Computed values

| Crystal | System | Method | Effective coordination number around Pr | Mean bond length around Pr [Å] | Effective coordination number around Hf | Mean bond length around Hf [Å] | Effective coordination number around Zr | Mean bond length around Zr [Å] |
|---|---|---|---|---|---|---|---|---|
| vacancy-compensated Pr-doped Pca2₁ Hf$_{0.5}$Zr$_{0.5}$O$_2$, Pr on 12.5% of cation sites and vacancies on 3.12% of O sites | cell and ions relaxed to zero stress, single Hf$_{14}$Zr$_{14}$Pr$_4$O$_{62}$ SQS cell | r2SCAN+rVV10 | 6.8 | 2.379 | 6.5 | 2.124 | 6.5 | 2.144 |